First-principles data

Task: estimate the HISS result for a film with its surfaces parallel to the (001) planes of HfZrCuSi$_4$ (thickness t ≈ 7 Å (ordered-cell indices), Zn substitution at the outermost Cu sites).
Answer: DOS within ~0.2 eV of E$_F$ 0.329 states/eV per atom

Task: estimate the HISS result for Hf$_4$PtPd (space group #123).
Answer: DOS within ~0.4 eV of E$_F$ 0.477 states/eV per atom

Q: What does PET-MAD-S 1.6 (machine-learned potential) give for a vanadium atom occupying a Ge lattice site in Ti$_5$Ge$_3$ (space group #193) (1 in every 12 substituted)?
A: The substitution energy is 2.62 eV.

Q: What does BLYP give for the neutral Ar$_\text{i}$ defect in CaMgIn (space group #157) (27-atom cell, chemical potentials of the pure elements) (remark: doubtful: it includes the strain energy of another functional's geometry)?
A: The formation energy is 3.83 eV.

Task: estimate the PBEsol result for the (110) surface of LaYPt2 (space group Amm2) (10.2 Å film).
Answer: DOS within ~0.2 eV of E$_F$ 0.785 states/eV per atom

Q: What does PBEsol give for the (100) facet of ordered Sn$_{0.8}$Ge$_{0.2}$Te (space group #79) (d$_{slab}$ = 19.7 Å)?
A: The surface formation energy is 0.33 J/m^2.

Task: estimate the r²SCAN-L result for a neutral H interstitial in HfTi4Se8Te2 (space group P-3m1) (45-atom cell).
Answer: DOS within ~0.4 eV of E$_F$ 0.417 states/eV per atom

Q: What does WC give for LiFeTi$_2$O$_6$ (space group #146) (remark: not the ground state)?
A: The net magnetization is 0.50 μB/atom.

Q: What does r²SCAN+SOC give for the neutral N$_\text{i}$ defect in IrCu$_2$Al$_3$ (space group #123) (supercell size: 24 atoms)?
A: The DOS within ~0.4 eV of E$_F$ is 0.260 states/eV per atom.

Task: estimate the PBEsol result for the neutral V$_\text{Pd}$ defect (next to 3 Ag, 3 Cu and 6 Pd) in Pd$_3$AgCu$_2$ (space group #164) (supercell size: 54 atoms).
Answer: DOS within ~0.4 eV of E$_F$ 0.568 states/eV per atom

Q: What does r2SCAN give for RhCo$_7$ (space group #187)?
A: The DOS within ~0.4 eV of E$_F$ is 0.846 states/eV per atom, the degree of spin polarisation around E$_F$ is -64.20 % and the largest on-site spin moment is 1.935 μ_B.

Task: estimate the r2SCAN result for the neutral V$_\text{Sc}$ defect (12-fold site) in Sc$_3$AgIn$_2$ (space group #123) (supercell size: 24 atoms).
Answer: average outward breathing displacement of the defect's nearest neighbours -0.067 Å and maximum atomic displacement in the host lattice 0.101 Å

Task: estimate the DD-r²SCANH result for a neutral O vacancy (next to 2 Fe and 2 Zr) in Fe2ZrO5 (space group Cmcm) (48-atom cell).
Answer: total spin moment per cell 0.000 μ_B and largest on-site spin moment 4.084 μ_B

Task: estimate the PBEsol result for Al$_3$NiPt (space group #156).
Answer: DOS within ~0.4 eV of E$_F$ 0.236 states/eV per atom and mixing energy relative to Al$_3$Ni$_2$ and Al$_3$Pt$_2$ in the P-3m1 structure 12.88 meV/atom

Task: estimate the r²SCAN+D3(BJ)-ATM result for the Sb$_\text{Te}$ defect in K$_2$PtTe$_2$ (space group #12) (1 in every 14 substituted) (remark: doubtful: it includes the strain energy of another functional's geometry).
Answer: substitution energy 1.31 eV

Task: estimate the MACE-MPA-0+D3(BJ) (machine-learned potential) result for the Ge$_\text{Sn}$ defect in Ag$_2$HgSnSTe$_3$ (space group #8) (1 in every 4 substituted).
Answer: substitution energy 0.29 eV

Task: estimate the HSE06+D3 result for a freestanding sheet of bismuth selenobromide (space group #186) (layer count 4).
Answer: cleaving energy 0.20 J/m^2

Task: estimate the MACE-MPA-0 (machine-learned potential) result for the Te$_\text{Se}$ defect in Ti$_3$Se (space group #1) (1 in every 8 substituted).
Answer: substitution energy 1.19 eV

Task: estimate the rVV10 result for InSb$_2$Se (space group #160).
Answer: DOS within ~0.2 eV of E$_F$ 0.466 states/eV per atom and average electron speed at the Fermi level 6.015 10⁵ m/s

Task: estimate the r2SCAN result for Ti$_3$Ta$_2$NbRu$_6$ (space group #139).
Answer: a 4.399 Å and cell parameter along the c axis 18.71 Å

Task: estimate the PBEsol result for Fe$_7$PdB$_4$ (space group #38) (distant dopant pair).
Answer: DOS within ~0.4 eV of E$_F$ 0.767 states/eV per atom, degree of spin polarisation around E$_F$ -16.87 %, total spin moment per cell 25.26 μ_B, largest on-site spin moment 2.023 μ_B and pair interaction energy (negative = attractive) -0.110 eV

Q: What does PBEsol give for the (110) facet of orthorhombic barium vanadium sulfide (d$_{slab}$ = 17.2 Å)?
A: The mean nearest-neighbour distance is 2.440 Å, the film thickness (nucleus to nucleus) is 15.33 Å and the minimum distance between any two atoms is 2.191 Å.

Task: estimate the PBEsol result for TiRu$_2$Si (space group #225).
Answer: V/N 13.1 Å3/atom

Q: What does PBEsol give for the (001) facet of Mg$_2$YPd (space group #63) (d$_{slab}$ = 4.1 Å)?
A: The surface formation energy is 1.08 J/m^2.